Calculated properties

crystal, case, method, remark, result
F-terminated m-ZrO₂(-111) (18.0 F nm⁻²), "reaction Zr* + 4 F* + NMe3(g) → Zr vacancy + ZrF4(NMe3)(g) at a top Zr atom (originally bonded to 6 F; already out on the surface, 6.4 Å from its lattice site), after surface restructuring, in a cell of 1.33 nm²", rev-vdW-DF2//r2SCAN+rVV10, "not checked against measurements; the surface has many rebuilt forms, and lower ones may exist; the surface is metastable, as it has a lower form", overall energy of reaction per atom etched 0.96 eV
the aqueous cleavage of the Si-O bond of Si(OH)2-O in the ring Si(OH)2O(SiH2O)3 (a cluster model of SiO2) by F⁻ with NH4⁺, "3 further explicit waters, etchant at 1 mol/L, its parts already together, associative path", r2SCAN-D4/SMD//B3LYP-D4, this method missed its lab check; the change with temperature is unreliable, log10 of the reaction rate per bond in 1/s from the Eyring equation at 80 °C with the preassociated etchant complex at 1 M 3.1